Calculations on orthorhombic barium cobaltate (space group Cmcm, No. 63) with r2SCAN+U yield a density of 5.36 g/cm³. As measured, BaCoO3 (BaNiO3 type, P63/mmc) has a density of 6.1 g/cm³.